- KZrF₅ [Immm], biaxial ε∥ = -1.5%, (001) plane: r2SCAN static dielectric constant ε0 7.8
- K2CaCdSb2 [P-4m2]: r²SCAN+rVV10+SOC calculated minimum direct energy gap 0.978 eV
- MgO [P3m1], at the lattice parameters of ZnO: PBEsol lowest optical-branch frequency at the BZ center (negative for an imaginary mode) 90.93 cm⁻¹
- Ag2ZnSnS4 [Pc]: LDA (remark: doubtful: it includes the strain energy of another functional's geometry) formation energy -0.44 eV per atom
- AlBN₂ [Pm]: r²SCAN+rVV10 volume per atom 9.4 Å³ per atom
- MgCd₃Te₄ [I4̄2m]: r2SCAN volume per atom 34.8 Å³ per atom
- Ta₂Ru₃IrAl₂ [P4mm]: HISS calculated electronic band gap 0.00 eV
- W₅Cr [P4/mmm]: LDA+SOC density of states within about 0.2 eV of the Fermi energy 0.526 states/eV per atom